Calculated properties

Within DFT (r2SCAN), the (2 2 1) facet of tetragonal Al$_{4}$Zr$_{3}$O$_{12}$ (P4/nbm) is found to have a surface energy of 1.37 J/m². Within r²SCAN+U+rVV10, monoclinic NbVO$_{5}$ (P2$_{1}$/c) is found to have a bulk modulus of 37 GPa. The (010) surface of HfTaWSb (Cmcm) was studied in r²SCAN+rVV10, where its work function equals 3.60 eV. orthorhombic ScOI (Pmmn) was studied in r²SCAN+rVV10, where its volume equals 22.9 Å³ per atom. Within phonons alone in r²SCAN, at 300 K, Sc2TcCu (Fm-3m) (spin-orbit: if heavy) is found to have a phonon-limited resistivity at 300 K in r2SCAN, with any correction for spin-orbit coupling of 11.53 μΩ cm and a mean free path of electrons at 300 K in r2SCAN, with any correction for spin-orbit coupling of 12.4 nm. The (3 2 0) facet of orthorhombic ZnHfN$_{2}$ (Pna2$_{1}$) was studied in DFT (r2SCAN) (remark: may be polar), where its surface energy equals 1.96 J/m². hexagonal Ce$_{2}$Ta$_{3}$Nb$_{3}$Se$_{6}$S$_{6}$ (P$\bar{6}$2m) was studied in hybrid DFT (HSE06), where its calculated least direct gap equals 0.64 eV. tetragonal Sr$_{2}$Mn$_{2}$OSe$_{2}$F$_{2}$ (I4/mmm) was studied in Boltzmann equation in the hybrid HSE06, where its share of the lattice thermal conductivity that is tunnelling between modes at 300 K by the Boltzmann equation in HSE06 equals 14.16 % and its mean width of the phonons, as a share of their frequency, at 300 K by the Boltzmann equation in HSE06 equals 5.18 %. tetragonal MoO(SO$_{4}$) (P4/n) was studied in r²SCAN+D4, where its net magnetic moment equals 0.00 μB per atom. Na2AgPS4 (I-4) was studied in DFT (r2SCAN), where its shear modulus equals 11 GPa and its Young's modulus equals 30 GPa. Within DFT (r2SCAN), Rb2SiO3 (Cmcm) is found to have a formation energy of -2.47 eV per atom. In experiments on Rb2SiO3 (phase not stated), the formation enthalpy is -352.8 kcal/mol (single crystal, 298 K). Within DFT (r2SCAN), CoAsO4 (Cmmm) is found to have a volume of 8.9 Å³ per atom. tetragonal LiTi$_{4}$N$_{4}$ (I4/m) was studied in DFT (PBEsol), where its net magnetic moment equals 0.00 μB per atom. Within DFT (r2SCAN), tetragonal Na$_{3}$PO$_{4}$ (I$\bar{4}$2m) (remark: without LO-TO splitting) is found to have a highest zone-center phonon frequency of 1002 cm⁻¹. rhombohedral BaTaNbO$_{6}$ (R3) was studied in r²SCANh, where its formation energy equals -3.16 eV per atom. orthorhombic Mo$_{4}$Mn$_{2}$Si$_{5}$ (Ibam) was studied in a learned potential, harmonic, on a structure that the potential relaxed and DFT didn't, where its lowest optical phonon at Γ (negative if imaginary) by a learned potential equals 120 cm⁻¹, its highest phonon at Γ without the LO shift by a learned potential equals 486 cm⁻¹, its lowest phonon among the waves that double the cell (negative if imaginary) by a learned potential equals 72 cm⁻¹, its most imaginary phonon (negative, or 0 if there is none) by a learned potential equals 0 cm⁻¹, its top of the phonon spectrum by a learned potential equals 489 cm⁻¹ and its mean phonon frequency by a learned potential equals 258 cm⁻¹.